First-principles data

r2SCAN+rVV10 predicts that SiH$_2$Cl$_2$ adsorbate on bixbyite In$_2$O$_3$(111) bearing 10.1 F per nm² from fluorination (molecular adsorption, coverage 0.56 nm⁻²) (remark: one of several forms of this termination; at best metastable, as a reacted form is lower in r2SCAN+rVV10) has a min. d(Cl–In), adsorbate Cl to surface In of 2.69 Å, a min. d(Si–F), adsorbate Si to surface F of 1.92 Å, a largest change in silicon-chlorine bond length on adsorption of 0.130 Å and a largest change in silicon-hydrogen bond length on adsorption of 0.012 Å.